* ZnO [P63mc, #186], (11-20) in-plane biaxial strain of +1%: r2SCAN0 computed Eg^dir 3.420 eV, strain energy Es 1.576 meV/atom, average in-plane normal stress (+ tensile, − compressive) 2.191 GPa [experimental value: unstrained ZnO (wurtzite, P63mc): band gap 3.2 eV]